DFT results

Co (space group Fm3̄m), N adatom on the (111) surface, unreconstructed, with the B step (close-packed, with a triangular microfacet), on the vicinal (332) surface with terraces 11.3 Å wide, one N per 7.3 Å of step, with N at the step, bonded to 1 Co of the terrace, 1 Co of the step's edge and 2 Co of the step's foot by r2SCAN+rVV10 on rescaled PBEsol geometries → local magnetic moment on N 0.0 μB